First-principles data

According to r²SCAN, a Zn dopant on a Pt site (ZnPt) (site 1 of 4) in CoPt4Ni3Si8 [Pm, no. 6] (substitution level 1/8) has a density of states within about 0.4 eV of the Fermi level of 0.266 states/eV per atom.
According to PBE0, neutral Li at an interstitial site (Li_{i}) in In5AlSb6 [P3m1, no. 156] (supercell of 36 atoms) (remark: doubtful) has a net spin moment of the cell of 0.000 μB and a largest spin moment on one atom of 0.000 μB.
At the HSE06+D3 level, a two-dimensional crystal of ZrSn3Se8 [P2/m, no. 10] (1 ML) shows a computed smallest direct gap of 0.977 eV.
At the r²SCAN level, Pb5Se3Te2 [Immm, no. 71] shows a lattice constant a of 4.465 Å, a lattice constant b of 6.341 Å and a lattice constant c of 22.35 Å.
At the r²SCAN level, a neutral F monovacancy (VF) in Rb2OsF2Cl4 [C2/m, no. 12] (supercell of 36 atoms) shows a net spin moment of the cell of 7 μB and a largest spin moment on one atom of 1.127 μB.
At the HSE level, calcium metavanadate (001) [C2/c, no. 15] (5.6 Å slab) shows a computed band gap of 4.53 eV.
At the PBEsol+DMFT level, Cr2Ti2NbN5 [I4mm, no. 107] (remark: not the ground state) shows a largest lasting moment of a d shell in the paramagnet of 2.770 μB and a largest instantaneous moment of a d shell of 3.043 μB.
According to DFT-LDA, Sc2Cu2Sn (100) [P4/mbm, no. 127] (10.6 Å slab) (remark: doubtful: it includes the strain energy of another functional's geometry) has a surface energy of 1.67 J/m2.
At the r2SCAN+rVV10 level, a neutral Cu vacancy in CuTi2O5 [C2/c] (32-atom cell, from the pure elements) (remark: doubtful: it includes the strain energy of another functional's geometry) shows a formation energy of 2.93 eV.
At the r²SCAN level, TaFeGe (10-10) [P-62m, no. 189] (5.4 Å slab) (remark: doubtful) shows a work function of 4.12 eV.
According to r²SCAN, CsLiTeCl6 (11-20) [P312, no. 149] (9.9 Å slab) has an electron affinity of 4.85 eV.
According to r²SCAN, In5Sb3S3 [Pmm2, no. 25] has an onset of strong absorption (10 per μm) of 1.879 eV, a reflectance at 589 nm of 32.13 %, a refractive index at 589 nm of 3.461, an extinction coefficient at 589 nm of 0.704, a refractive index at 193 nm of 1.090 and an extinction coefficient at 193 nm of 1.950.
According to GGA-PBEsol, IrNi6Cu3Ag2 [Immm, no. 71] has a mean distance from Ag to its 12 nearest neighbours of 2.600 Å.
According to HISS, Hf3Ru2Ga [P4/mmm, no. 123] has a computed band gap of 0.00 eV.
At the GGA-PBEsol level, a Mo dopant on a Sn site (MoSn) in rock-salt tin selenide (substitution level 1/16) (remark: doubtful: the moment doesn't fit the electron count, so bands are partly filled on this k-mesh) shows a net spin moment of the cell of 2.774 μB and a largest spin moment on one atom of 1.958 μB.
According to DFT-LDA, HfZrVTe6 [Cm, no. 8] (remark: doubtful: it includes the strain energy of another functional's geometry) has an energy of mixing from Zr2VTe6 and Hf2VTe6 in the C2/m structure of -0.076 meV/atom.
According to r²SCAN, Ta substituting for W in hP12-WB2 [P63/mmc] (1 in 16) has a substitution energy of -1.17 eV.
According to PET-OMat-S (machine-learned potential), Mg substituting for Sc in ScBiRu2O6 [R3] (1 in 4) has a substitution energy of 2.22 eV.
At the SevenNet-l3i5 (machine-learned potential) level, K2NaInI4 [P2/m, no. 10] shows a bulk modulus of 12 GPa.
According to OFR2, SrCaAuAl [Amm2, no. 38] has a density of states within about 0.2 eV of the Fermi level of 0.838 states/eV per atom and a mean Fermi velocity of 4.206 10⁵ m/s.
At the HSE level, Cs2SCl4Br2 [I4/mmm, no. 139] shows a formation energy of -1.00 eV/atom.
According to rVV10, GeRhTe3 [R-3] (remark: doubtful: it relaxed to a cell whose proportions differ from the given one's by over 8%) has a bulk modulus of 38 GPa.
According to r²SCAN, a neutral Ru monovacancy (VRu) in SrLaRu2Ge2 [P4mm, no. 99] (supercell of 24 atoms) has a mean outward shift of the defect site's first shell of neighbours of -0.078 Å and a largest shift of a host atom of 0.146 Å.
At the r2SCAN+rVV10 level, a neutral Si monovacancy (VSi) (site 1 of 2) in Y8Si5As [I-4, no. 82] (28-site supercell, all Δμ = 0 relative to the elemental phases) shows a formation energy of 2.85 eV.